DFT results

Formula & Symmetry & Case & Theory & E(ε) − E(0) [meV/atom] & Stress along the uniaxial loading direction (positive for tension) [GPa] \\
\hline
rhombohedral In$_{7}$P$_{2}$As$_{2}$Sb$_{3}$ & #160 & uniaxial strain ∥ [0001]: +2.4%, transverse dimensions constant & r²SCAN & 5.370 & 2.311 \\